DFT results

| Formula | Symmetry | Case | Functional | Result |
|---|---|---|---|---|
| Al3Ca3Cu | C2/m | - | r2SCAN meta-GGA | plasma frequency 3.64 eV; root-mean-square Fermi velocity 4.34 ×10⁵ m/s; product of resistivity and mean free path 18.3 ×10⁻¹⁶ Ω m²; minimum plasma energy ħω_p 2.40 eV; maximum plasma frequency 5.04 eV; ρλ product along the best axis 10.5 ×10⁻¹⁶ Ω m² |
| Cl6CsTl2V | R-3 | - | r²SCAN+U+rVV10 | electron effective mass 7.70 m_0 |
| Ce3LiNa4O8 | R-3m | - | r²SCAN+U | N_5d(E_F) of Ce in states/(eV·Ce atom) 0.011; N_4f(E_F) of Ce in states/(eV·Ce atom) 2.68; N_2p(E_F) of O in states/(eV·O atom) 0.007 |
| Li2ScTe4Y | P2/m | - | HSE06 hybrid DFT | calculated smallest valence-to-conduction band separation at the same k-point 1.39 eV; calculated E_gap with SO coupling 1.06 eV; calculated E_g^dir (with SOC) 1.06 eV |
| AuC2Hf4N | R-3m | - | r2SCAN meta-GGA | zz component of the C electric-field-gradient tensor in its principal axis system 0.14 ×10²¹ V/m²; EFG asymmetry (C) 0.00; zz component of the N electric-field-gradient tensor in its principal axis system -0.65 ×10²¹ V/m²; EFG asymmetry (N) 0.00; N quadrupolar coupling constant C_Q (absolute value) 0.324 MHz; N NQR frequency ν_NQR (highest line) 0.243 MHz |
| AsBaPRh2 | Cmcm | - | r2SCAN meta-GGA | bulk modulus 86 GPa |
| Pt3Sb5Sn | P2/m | 119Sn Mössbauer spectrum | r2SCAN meta-GGA | δ_IS (Sn, rel. to CaSnO3 or SnO2) 2.05 mm/s; quadrupolar splitting for Sn 0.80 mm/s; zz component of the Sn electric-field-gradient tensor in its principal axis system -9.67 ×10²¹ V/m²; EFG asymmetry (Sn) 0.16 |
| Ag5Ca12Mg | Immm | - | r2SCAN meta-GGA | N_3d(E_F) of Ca in states/(eV·Ca atom) 0.71; N_4d(E_F) of Ag in states/(eV·Ag atom) 0.025 |